## C1 N2 Nb6(10-10) (space group P-31m), 9.2 Å film
rev-vdW-DF2 results
density of electronic states g(E) within roughly 0.2 eV on either side of the Fermi level: 0.682 states/eV per atom

## Co5 Fe1(10-10) (space group P-62m), 14.8 Å film
DFT-PBEsol results
density of electronic states g(E) within roughly 0.2 eV on either side of the Fermi level: 0.987 states/eV per atom
degree of spin polarisation around EF: -62.40 %
largest local magnetic moment (spin contribution): 2.481 Bohr magnetons

## Co1 Pt3, slab model of the (111) surface, about 11 Å thick
DFT-r2SCAN results
density of electronic states g(E) within roughly 0.2 eV on either side of the Fermi level: 0.791 states/eV per atom
degree of spin polarisation around EF: -11.73 %
largest local magnetic moment (spin contribution): 2.292 Bohr magnetons

## Cu1 In4 Pt2(11-20) (space group R-3m), 4.3 Å film
DFT (LDA) results
density of electronic states g(E) within roughly 0.2 eV on either side of the Fermi level: 0.595 states/eV per atom

## Co4Pd (space group R-3m), (11-20) surface, 8.9 Å film
DFT-PBEsol results
density of electronic states g(E) within roughly 0.2 eV on either side of the Fermi level: 1.002 states/eV per atom
degree of spin polarisation around EF: -67.17 %
largest local magnetic moment (spin contribution): 1.955 Bohr magnetons

## In1 Pt2 Y1, slab model of the (010) surface, about 9 Å thick (on the ordered crystal's own axes)
DFT (LDA) results
density of electronic states g(E) within roughly 0.2 eV on either side of the Fermi level: 0.459 states/eV per atom

## Hf5 Mo1 Ru4 (space group P4/mmm)
r2SCAN+D3(BJ)-ATM results
density of electronic states g(E) within roughly 0.2 eV on either side of the Fermi level: 0.430 states/eV per atom

## Ge1 Si1 Ti4(101) (space group P4/mcc), 9.6 Å film
optB86b-vdW results
density of electronic states g(E) within roughly 0.2 eV on either side of the Fermi level: 0.884 states/eV per atom